compound  case  method  minimum F-Mo internuclear distance [angstrom]  Bader charge on the fluorine solute [e]  grain boundary expansion relative to the clean boundary, measured along the boundary normal [angstrom]
F solute at the bcc Mo Σ3 (110) twist boundary  solute in interstitial positions, 2.37 per nm² of boundary area  r2SCAN  2.08  -0.84  0.16